AgRuSb6 in #12 | r2SCAN+rVV10 | atomic volume 26.6 Å³ per atom
Ag2AsO4 in #70 | r2SCAN | atomic volume 13.5 Å³ per atom
NiY2GeO6 in #14 | r2SCAN+U | atomic volume 10.9 Å³ per atom
K4GeO3N2H4 in #14 | r2SCAN | atomic volume 14.6 Å³ per atom